{"compound": "RuNiAl2", "space_group": "P4/mmm", "system": "+3.6% uniaxial strain along [001]", "method": "LAK", "density of states at the Fermi level [states/eV per atom]": 0.346, "mean Fermi velocity [10⁵ m/s]": 5.244}
{"compound": "YZn4Al8", "space_group": "I4/mmm", "method": "PET-OMat-S (machine-learned potential)", "formation energy [eV per atom]": -0.10}
{"compound": "La2YAl3O9", "space_group": "P4/mmm", "system": "+1.5% biaxial strain in the (001) plane, other dimensions held", "method": "r²SCAN", "remark": "doubtful", "hole mass (harmonic mean over directions) [m_e]": 0.946}
{"compound": "LiCaP", "space_group": "P-62m", "method": "PET-OMat-S (machine-learned potential)", "volume [Å³ per atom]": 19.5}
{"compound": "In7AlP7As", "space_group": "Pm", "system": "+0.5% biaxial strain in the (001) plane", "method": "MACE-MPA-0 (machine-learned potential)", "energy relative to the unstrained cell [meV/atom]": 0.555, "mean in-plane stress, positive in tension [GPa]": 0.677}
{"compound": "Ta3VSe16I2", "space_group": "F222", "method": "GGA-PBE", "remark": "doubtful: the gap is so narrow that the bands may be inverted", "mean electron effective mass [electron masses]": 0.31}
{"compound": "MoAs", "space_group": "P6_3/mmc", "method": "vdW-DF", "remark": "doubtful: it includes the strain energy of another functional's geometry", "formation energy [eV per atom]": 0.04}
{"compound": "InAl3Sb4", "space_group": "Pmm2", "system": "-2.25% biaxial strain in the (100) plane", "method": "GGA-PBE", "lowest optical phonon at the zone centre (negative if imaginary) [cm⁻¹]": 44.56}
{"compound": "LuMn5", "space_group": "P6/mmm", "system": "on the lattice of LuNi5", "method": "GGA-PBEsol", "density of states within about 0.2 eV of the Fermi level [states/eV per atom]": 1.703, "largest spin moment on one atom [μB]": 0.012}
{"compound": "PdNi2", "space_group": "Immm", "system": "-1% biaxial strain in the (010) plane", "method": "GGA-PBEsol", "density of states within about 0.2 eV of the Fermi level [states/eV per atom]": 1.616, "spin polarisation near the Fermi level [%]": -79.99, "largest spin moment on one atom [μB]": 0.704, "energy relative to the unstrained cell [meV/atom]": 1.529, "mean in-plane stress, positive in tension [GPa]": -2.148}
{"compound": "TiMo3Se4Te4", "system": "free-standing 2D crystal, on the lattice of Hf3TiSe4Te4", "method": "GGA-PBE", "remark": "doubtful: the gap is so narrow that the bands may be crossed or inverted", "calculated smallest direct gap [eV]": 0.097}
{"compound": "corundum V2O3", "space_group": "R-3c", "method": "GGA-PBEsol", "net magnetic moment [μB per atom]": 0.44}
{"compound": "Mg3SSeTe", "space_group": "Imm2", "method": "GGA-PBEsol", "mean electron effective mass [electron masses]": 0.21}
{"compound": "La4Ga2N5", "space_group": "C2/m", "method": "GGA-PBEsol", "density of states within about 0.4 eV of the Fermi level [states/eV per atom]": 0.127}
{"compound": "Gd2AuSn4", "space_group": "P-4m2", "system": "+1.2% uniaxial strain along [100]", "method": "GGA-PBEsol", "net magnetic moment [μB per atom]": 2.00}
{"compound": "SnWO5", "space_group": "Pmc2_1", "system": "-1% uniaxial strain along [001]", "method": "HSE06@PBE", "calculated band gap [eV]": 3.34}